Simulation summary

PBEsol run on copper metasilicate in No. 161 finished: C44 = 60.25 GPa, largest local spin magnetic moment μ_spin = 0.601 Bohr magnetons, Poisson's ratio (Voigt–Reuss–Hill average) = 0.341, polycrystalline P-wave velocity = 7.994 km s⁻¹, polycrystalline shear wave velocity = 3.927 km s⁻¹, Debye temperature from elastic wave velocities = 645.1 K
LDA run on CsCl-type AlIr (remark: doubtful) finished: Fermi velocity averaged over the Fermi surface = 4.277 10⁵ m/s
r²SCAN run on ZrPt2 in Immm finished: density ρ = 15.25 g/cm^3, mean nearest-neighbour (NN) spacing = 2.802 Å, a-axis lattice constant = 3.475 Å, b-axis lattice constant = 3.477 Å, c = 8.678 Å, mean Zr-site bond distance (CN = 12) = 2.954 Å
r²SCAN run on Rh7Ti in No. 225, biaxial ε∥ = -1%, (110) plane finished: volume per atom = 13.6 Å³ per atom
PBEsol run on Al6Pt2Mo2Nb in No. 8 finished: D(E) averaged from about 0.4 eV below to about 0.4 eV above EF = 0.659 states/eV per atom
PBEsol run on RaSb2O6 in P-31m, +3% biaxial strain in the (0001) plane finished: elastic strain energy = 21.19 meV atom⁻¹, average in-plane stress (σxx + σyy)/2 (tensile > 0) = 6.940 GPa
OFR2 run on Ga3B4N6As in No. 160 finished: D(E) averaged from about 0.4 eV below to about 0.4 eV above EF = 0.039 states/eV per atom
SevenNet-l3i5 (machine-learned potential) run on Ir2Ru4Ti3Hf3 in No. 123 (remark: without LO-TO splitting) finished: ω_max(Γ) = 232 cm⁻¹
LDA run on In2Hf2C in No. 166, biaxial ε∥ = +3%, (0001) plane finished: theoretical VBM–CBM gap = 0.00 eV
vdW-DF2 run on Ni4Pt3Fe in No. 71 finished: D(E) averaged from about 0.2 eV below to about 0.2 eV above EF = 1.081 states/eV per atom, spin polarisation near the Fermi level = -63.65 %, largest local spin magnetic moment μ_spin = 3.111 Bohr magnetons
r²SCAN run on InZnPTe in No. 160 finished: density ρ = 5.195 g/cm^3, mean nearest-neighbour (NN) spacing = 2.471 Å, a-axis lattice constant = 4.239 Å, c = 20.88 Å, mean P-site bond distance (CN = 4) = 2.507 Å
HSEsol run on WTeO6 in No. 143 finished: theoretical VBM–CBM gap = 3.46 eV